Compound  System  Functional  Remark  Result
bare amorphous Al2O3  etch step *AlBr + HBr(g) → *AlBr-Br + H (on 1 Br) (HBr splitting its H-Br bond; once the site has reacted with 1 HBr), at a site with one Al that starts bonded to O at 1.71, O at 1.79, O at 1.82 and Br at 2.27 Å, 1.11 nm² cell  HSE06-D3(BJ)//r2SCAN+rVV10  not checked against measurements; one patch of a glass that a learned potential made  pre-reaction adsorption energy (negative = favorable) -0.63 eV
amorphous SiO2 surface with an OH density of 4.1 nm⁻²  etch step (*O)2Si(OH)2 + HF(g) → (*O)2SiF(OH) + H2O(g) (HF replacing OH), at a site where one Si atom starts bonded to O at 1.60, O at 1.63, O at 1.64, O at 1.64 Å, 1.45 nm² cell  ωB97M-V//r2SCAN+rVV10 with a CCSD(T) cluster correction  not checked against measurements; one patch of a glass that a learned potential made; one site of one small amorphous model; the surface is metastable, as it has a lower form  pre-reaction adsorption energy, negative for a bound state -0.69 eV
Ge(100)-(2×1), with one H on each dimer atom  etch step (*Ge)2(*GeH)GeCl + HF(g) → (*Ge)2GeClF + *GeH2 (HF breaking the Ge-Ge dimer bond), 1.28 nm² cell  RPBE//r2SCAN+rVV10  not checked against measurements  pre-reaction adsorption energy (negative = favorable) -0.11 eV; energy of the product state with respect to the non-interacting reactants 0.09 eV
amorphous GaF3  ligand transfer F* + SiCl2(CH3)2 → Cl* + SiFCl(CH3)2, which hands Cl to a top Ga atom (originally bonded to 5 F), 1.39 nm² cell  RPBE//r2SCAN+rVV10  not checked against measurements; one site of one small amorphous model  pre-reaction adsorption energy, negative for a bound state 0.24 eV; ΔE (separated reactants → separated products) -0.74 eV; energy of reaction from the isolated reactants to the adsorbed products, without desorption -0.10 eV; E_des of the gaseous product -0.64 eV
β-Si3N4(0001) surface with 6.0 F atoms and 6.0 NH groups per nm²  etch step (*N)2(*NH)SiF + HF(g) → (*N)(*NH)SiF2 + *NH (HF breaking the Si-N back bond (to *N)), 1.50 nm² cell  HSE06-D3(BJ)//r2SCAN+rVV10 with a ωB97M-V cluster correction  not checked against measurements  pre-reaction adsorption energy (negative = favorable) -0.16 eV
clean AlSb(110)  reaction H2S(g) → SH* + H* (dissociative adsorption; SH goes to the Al atom and H to the Sb atom) at two bonded surface atoms (bare Al and bare Sb), 1.61 nm² cell  r2SCAN+rVV10  not checked against measurements  adsorption energy prior to reaction, negative for binding -0.99 eV; overall reaction energy, from the separated reactants to the product -0.81 eV
bare cubic TaN(100), distorted  reaction H2 → H* + H* (dissociative adsorption), 1.54 nm² cell  rev-vdW-DF2//r2SCAN+rVV10  not checked against measurements; its electronic state is in doubt; other bonds change too; the ideal slab's distortion is peculiar to this cell  adsorption energy prior to reaction, negative for binding -0.10 eV; overall reaction energy, from the separated reactants to the product -0.91 eV
InN(10-10) surface without adsorbates  reaction N2H4(g) → NH2* + NH2* (dissociative adsorption; NH2 goes to the N atom and NH2 to the In atom) at two bonded surface atoms (bare In and bare N), 1.61 nm² cell  HSE06-D3(BJ)//r2SCAN+rVV10  not checked against measurements  adsorption energy prior to reaction, negative for binding -1.81 eV; overall reaction energy, from the separated reactants to the product -2.05 eV